Relaxed structures from a DFT study of an ordered monolayer of the phosphonic acid C2H7O3P (R-PO(OH)2 → RPO3H* + ½ H2, R = ethyl) on bare Ni(111)

They can include metastable forms, forms that only their symmetry keeps from distorting, and reference structures, such as a clean host or a free molecule. Many lattices were held, and may come from another functional. Learned potentials proposed many of the starting structures, and made any amorphous part.

A slab (2 C, 6 H, 16 Ni, 3 O and 1 P atoms, net moment 10.3 μB), relaxed in rev-vdW-DF2 with the first 8 atoms held:
28
Lattice="-4.9006 0 0 0 -4.244 0 0 0 30" pbc="T T F"
Ni -2.45 -2.829 1
Ni 0 -2.829 1
Ni -3.675 -0.707 1
Ni -1.225 -0.707 1
Ni -3.675 -3.537 3.001
Ni -1.225 -3.537 3.001
Ni -2.45 -1.415 3.001
Ni 0 -1.415 3.001
Ni -3.665 -2.135 5.009
Ni -1.237 -2.122 5.029
Ni 0 -0.008 4.998
Ni -2.433 -4.24 5.052
Ni -0.006 -2.84 6.958
Ni -3.678 -0.714 6.959
Ni -2.487 -2.843 7.136
Ni -1.211 -0.71 7.071
O -0.741 -0.974 8.937
O -2.576 -2.76 9.134
H -2.8 -4.017 9.941
P -1.744 -1.673 9.872
O -2.744 -0.632 10.513
H -0.365 -3.308 10.882
C -0.82 -2.374 11.254
H -4.888 -1.668 11.419
H -2.466 -3.281 12.383
C -1.624 -2.592 12.541
H -2.021 -1.639 12.921
H -0.976 -3.026 13.319

A slab (2 C, 6 H, 16 Ni, 3 O and 1 P atoms, net moment 10.7 μB), relaxed in rev-vdW-DF2 with the first 8 atoms held:
28
Lattice="-2.4503 4.244 0 -4.9006 0 0 0 0 30" pbc="T T F"
Ni -4.901 1.415 1
Ni -2.45 1.415 1
Ni -6.126 3.537 1
Ni -3.675 3.537 1
Ni -3.675 0.707 3.001
Ni -1.225 0.707 3.001
Ni -4.901 2.829 3.001
Ni -2.45 2.829 3.001
Ni -4.897 0.021 5.017
Ni -2.452 0.006 5.007
Ni -3.672 2.116 5.023
Ni -1.237 2.119 5.039
Ni -3.653 3.538 6.941
Ni -6.135 3.541 6.983
Ni -4.911 1.436 7.079
Ni -2.448 1.387 7.111
O -4.967 1.999 8.964
O -2.56 1.115 9.109
H -3.812 4.23 9.594
P -3.642 2.011 9.729
O -3.121 3.524 9.815
H -4.341 0.498 11.399
C -3.895 1.504 11.442
H -1.882 0.8 11.903
H -4.656 2.187 11.857
C -2.62 1.518 12.289
H -2.151 2.515 12.292
H -2.846 1.249 13.333

A slab (2 C, 6 H, 16 Ni, 3 O and 1 P atoms, net moment 10.7 μB), relaxed in rev-vdW-DF2 with the first 8 atoms held:
28
Lattice="-2.4503 4.244 0 -4.9006 0 0 0 0 30" pbc="T T F"
Ni -4.901 1.415 1
Ni -2.45 1.415 1
Ni -6.126 3.537 1
Ni -3.675 3.537 1
Ni -3.675 0.707 3.001
Ni -1.225 0.707 3.001
Ni -4.901 2.829 3.001
Ni -2.45 2.829 3.001
Ni -6.12 2.127 5.04
Ni -3.656 2.104 5.019
Ni -7.339 4.236 5.006
Ni -4.904 4.238 5.025
Ni -3.668 3.504 6.943
Ni -4.878 1.405 6.982
Ni -2.424 1.395 7.08
Ni -6.136 3.526 7.124
O -1.856 1.066 8.941
O -6.282 3.682 9.135
H -2.953 3.224 9.625
P -4.963 4.181 9.742
O -3.907 2.984 9.864
C -2.825 0.445 11.447
H -3.517 1.298 11.386
H -0.963 1.557 11.621
H -5.805 3.86 11.947
C -1.541 0.815 12.193
H -3.348 4.179 12.342
H -1.769 1.241 13.182

A slab (2 C, 6 H, 20 Ni, 3 O and 1 P atoms, net moment 12.9 μB), relaxed in rev-vdW-DF2 with the first 10 atoms held:
32
Lattice="-6.1257 2.122 0 0 -4.244 0 0 0 30" pbc="T T F"
Ni -2.45 -2.829 1
Ni 0 -2.829 1
Ni -3.675 -0.707 1
Ni -1.225 -0.707 1
Ni -4.901 1.415 1
Ni -1.225 -3.537 3.001
Ni -4.901 -1.415 3.001
Ni -2.45 -1.415 3.001
Ni 0 -1.415 3.001
Ni -3.675 0.707 3.001
Ni -6.113 -2.112 5.042
Ni -3.681 -2.126 5.003
Ni -1.213 -2.128 5.023
Ni -2.453 -0.004 4.994
Ni -4.918 0.006 5.055
Ni -2.441 -2.833 6.982
Ni -3.647 -0.713 6.975
Ni -1.238 -0.703 6.971
Ni -0.026 -2.817 7.143
Ni -4.872 1.41 7.075
O -4.425 -2.568 8.951
O -0.116 -2.871 9.134
P -5.413 -1.834 9.875
H -0.355 -1.592 9.998
O -0.288 -0.733 10.556
H -3.948 -0.218 10.678
H -2.778 -2.424 11.185
C -4.471 -1.045 11.187
C -3.465 -1.951 11.903
H -5.188 -0.591 11.891
H -3.968 -2.74 12.481
H -2.859 -1.351 12.599

A slab (2 C, 6 H, 20 Ni, 3 O and 1 P atoms, net moment 12.9 μB), relaxed in rev-vdW-DF2 with the first 10 atoms held:
32
Lattice="-6.1257 2.122 0 0 -4.244 0 0 0 30" pbc="T T F"
Ni -2.45 -2.829 1
Ni 0 -2.829 1
Ni -3.675 -0.707 1
Ni -1.225 -0.707 1
Ni -4.901 1.415 1
Ni -1.225 -3.537 3.001
Ni -4.901 -1.415 3.001
Ni -2.45 -1.415 3.001
Ni 0 -1.415 3.001
Ni -3.675 0.707 3.001
Ni -3.68 -2.105 5.026
Ni -1.245 -2.123 5.043
Ni -4.904 -0.002 4.999
Ni -2.446 -0.002 5.026
Ni -0.015 -0.018 5.034
Ni -2.431 -2.833 7.021
Ni -6.108 -0.722 6.973
Ni -3.688 -0.701 7.026
Ni -4.916 1.43 6.988
Ni -1.181 -0.75 7.13
O -3.283 0.656 8.672
O -1.384 -0.987 9.174
P -2.383 0.026 9.777
H -1.384 -2.278 9.981
H -3.938 -1.601 10.363
O -1.596 -3.107 10.561
H -5.161 0.628 10.655
C -3.5 -0.767 10.937
C -4.605 0.147 11.475
H -2.9 -1.21 11.748
H -5.324 -0.45 12.056
H -4.197 0.929 12.131

A slab (2 C, 6 H, 20 Ni, 3 O and 1 P atoms, net moment 12.9 μB), relaxed in rev-vdW-DF2 with the first 10 atoms held:
32
Lattice="-6.1257 2.122 0 0 -4.244 0 0 0 30" pbc="T T F"
Ni -2.45 -2.829 1
Ni 0 -2.829 1
Ni -3.675 -0.707 1
Ni -1.225 -0.707 1
Ni -4.901 1.415 1
Ni -1.225 -3.537 3.001
Ni -4.901 -1.415 3.001
Ni -2.45 -1.415 3.001
Ni 0 -1.415 3.001
Ni -3.675 0.707 3.001
Ni -3.695 -2.116 5.038
Ni -1.226 -2.126 4.989
Ni -2.464 -0.006 5.011
Ni -6.122 2.118 5.01
Ni -4.89 0.009 5.056
Ni -2.44 -2.83 6.961
Ni -0.033 -2.834 6.98
Ni -1.237 -0.713 6.974
Ni -3.656 -0.701 7.103
Ni -4.939 1.411 7.106
O -5.271 1.654 9.024
O -3.477 -0.783 9.063
H -3.123 0.413 9.792
P -4.171 -1.923 9.863
O -3.06 -2.936 10.32
H -0.159 -2.022 10.485
H -0.838 -3.583 10.966
C -0.123 -2.805 11.257
C -4.847 -1.276 11.407
H -4.117 -0.544 11.794
H -4.853 -2.124 12.111
H -0.467 -2.369 12.209

A slab (2 C, 6 H, 24 Ni, 3 O and 1 P atoms, net moment 15.8 μB), relaxed in rev-vdW-DF2 with the first 12 atoms held:
36
Lattice="-1.2251 6.366 0 -4.9006 0 0 0 0 30" pbc="T T F"
Ni -4.901 1.415 1
Ni -2.45 1.415 1
Ni -3.675 3.537 1
Ni -1.225 3.537 1
Ni -4.901 5.659 1
Ni -2.45 5.659 1
Ni -3.675 0.707 3.001
Ni -1.225 0.707 3.001
Ni -4.901 2.829 3.001
Ni -2.45 2.829 3.001
Ni -3.675 4.951 3.001
Ni -1.225 4.951 3.001
Ni -3.676 2.115 4.998
Ni -1.235 2.106 5.033
Ni -4.901 4.256 5.018
Ni -2.449 4.25 5.02
Ni -3.665 6.359 5.027
Ni -1.233 6.353 5.027
Ni -4.912 1.427 6.989
Ni -3.669 3.519 6.981
Ni -1.204 3.515 6.991
Ni -4.883 5.631 7.014
Ni -2.425 1.425 7.054
Ni -2.409 5.599 7.131
O -3.328 0.579 8.659
O -2.499 5.497 9.23
P -3.802 6.117 9.748
H -5.768 5.151 9.912
H -1.963 2.721 10.123
H -0.463 1.777 10.253
O -4.833 5.017 10.258
C -1.389 2.051 10.782
C -2.216 0.815 11.159
H -3.183 1.101 11.608
H -1.11 2.618 11.683
H -1.692 0.183 11.898

A slab (2 C, 6 H, 24 Ni, 3 O and 1 P atoms, net moment 15.6 μB), relaxed in rev-vdW-DF2 with the first 12 atoms held:
36
Lattice="-1.2251 6.366 0 -4.9006 0 0 0 0 30" pbc="T T F"
Ni -4.901 1.415 1
Ni -2.45 1.415 1
Ni -3.675 3.537 1
Ni -1.225 3.537 1
Ni -4.901 5.659 1
Ni -2.45 5.659 1
Ni -3.675 0.707 3.001
Ni -1.225 0.707 3.001
Ni -4.901 2.829 3.001
Ni -2.45 2.829 3.001
Ni -3.675 4.951 3.001
Ni -1.225 4.951 3.001
Ni -4.899 0.004 5.026
Ni -1.224 2.11 5.011
Ni -4.885 4.232 5.026
Ni -2.458 4.229 5.019
Ni -3.678 6.364 4.996
Ni -3.689 2.122 5.059
Ni -2.461 1.39 6.983
Ni -1.217 3.542 6.959
Ni -4.899 5.648 6.993
Ni -2.456 5.641 6.982
Ni -4.931 1.382 7.114
Ni -3.651 3.542 7.17
O -0.358 1.466 9.03
O -3.505 3.376 9.161
H -1.901 3.532 9.744
P -4.717 2.667 9.819
O -0.967 3.741 10.067
H -2.388 1.061 10.674
H -3.794 0.002 10.893
C -3.256 0.861 11.323
C -4.179 2.084 11.439
H -3.683 2.931 11.943
H -5.085 1.843 12.019
H -2.881 0.573 12.317

A slab (2 C, 6 H, 24 Ni, 3 O and 1 P atoms, net moment 15.7 μB), relaxed in rev-vdW-DF2 with the first 12 atoms held:
36
Lattice="-1.2251 6.366 0 -4.9006 0 0 0 0 30" pbc="T T F"
Ni -4.901 1.415 1
Ni -2.45 1.415 1
Ni -3.675 3.537 1
Ni -1.225 3.537 1
Ni -4.901 5.659 1
Ni -2.45 5.659 1
Ni -3.675 0.707 3.001
Ni -1.225 0.707 3.001
Ni -4.901 2.829 3.001
Ni -2.45 2.829 3.001
Ni -3.675 4.951 3.001
Ni -1.225 4.951 3.001
Ni -4.9 0.003 4.999
Ni -2.446 0.01 5.014
Ni -3.676 2.107 5.025
Ni -4.905 4.23 5.01
Ni -2.436 4.231 5.018
Ni -1.228 2.124 5.062
Ni -4.902 1.377 7.039
Ni -3.664 3.544 6.959
Ni -4.885 5.646 6.959
Ni -2.456 5.642 6.968
Ni -2.462 1.4 7.098
Ni -1.203 3.577 7.131
O -1.015 3.613 9.147
O -4.948 1.208 9.207
O -2.493 1.48 9.165
H -3.947 1.436 9.37
P -1.226 2.199 9.666
C -1.212 2.158 11.469
H -0.644 0.056 11.647
H -2.394 0.336 11.703
H -5.147 2.583 11.794
H -1.996 2.854 11.814
C -1.421 0.741 12.02
H -1.386 0.743 13.12

A slab (2 C, 6 H, 24 Ni, 3 O and 1 P atoms, net moment 15 μB), relaxed in rev-vdW-DF2 with the first 12 atoms held:
36
Lattice="-7.3508 0 0 0 -4.244 0 0 0 30" pbc="T T F"
Ni -4.901 -2.829 1
Ni -2.45 -2.829 1
Ni 0 -2.829 1
Ni -6.126 -0.707 1
Ni -3.675 -0.707 1
Ni -1.225 -0.707 1
Ni -6.126 -3.537 3.001
Ni -3.675 -3.537 3.001
Ni -1.225 -3.537 3.001
Ni -4.901 -1.415 3.001
Ni -2.45 -1.415 3.001
Ni 0 -1.415 3.001
Ni -4.896 -4.237 4.999
Ni -0.006 -4.242 5.01
Ni -6.127 -2.117 5.004
Ni -3.658 -2.121 5.03
Ni -2.434 -4.228 5.052
Ni -1.239 -2.11 5.059
Ni -7.317 -2.823 6.984
Ni -4.91 -2.82 7.003
Ni -6.097 -0.701 6.995
Ni -3.697 -0.692 6.982
Ni -1.193 -0.7 7.086
Ni -2.483 -2.807 7.155
O -0.795 -0.46 8.971
O -2.545 -2.851 9.147
P -1.793 -3.985 9.893
H -2.876 -1.617 9.964
H -6.908 -1.995 10.201
O -2.866 -0.733 10.493
H -6.197 -3.587 10.558
C -6.845 -2.791 10.957
C -0.882 -3.342 11.317
H -1.515 -2.581 11.803
H -6.36 -2.376 11.854
H -0.798 -4.185 12.024
